| Crystal | System | Theory | Remark | Isotropic ¹⁷⁷Hf hyperfine coupling a [MHz] | Axial ¹⁷⁷Hf hyperfine coupling b (A∥ = a + 2b) [MHz] |
|---|---|---|---|---|---|
| baddeleyite-type HfO2 | F_O-H_i, charge +1, spin 1/2, on the O site with 3 Hf at a mean 2.08 Å, about C1 symmetry, nucleus: Hf with 7 O at 2.10 to 2.23 Å and 1 H at 2.34 Å, with the most spin | DD-PBE0 on HSE06 geometries | hardly checked against measurements for such a metal; this charge is never the stable one; the orbital term is left out, and may be large; the isotropic part lacks core polarization | -8.41 | 7.51 |